fluorinated monoclinic HfO2(001), with 7.6 bridging F per nm², surface Hf atom (bonded to 4 O and 2 F, and to F of the adsorbate; 1.1 Å below the adsorbate-free surface's top heavy atom) beside intact adsorbed CHF3, coverage 0.95 per nm²
functional: r2SCAN ΔSCF on r2SCAN+rVV10 geometries
remark: its lab check passed, but had no case like this; one of several forms of this termination; the surface is metastable, as it has a lower form; less sure for a transition metal in a compound
Hf 4f7/2 relative binding energy (substrate line set to zero): 0.23 eV
initial-state Hf 4f7/2 chemical shift referenced to the substrate signal: -0.10 eV
ΔBE_final(Hf 4f7/2) vs. substrate peak: 0.33 eV